Simulation summary

PBEsol on HSE06 bands + SOC run on ordered AlP0.5Sb0.5 (space group P-4m2, #115) (remark: doubtful) finished: hole mobility along the c axis at 300 K = 432.4 cm²/Vs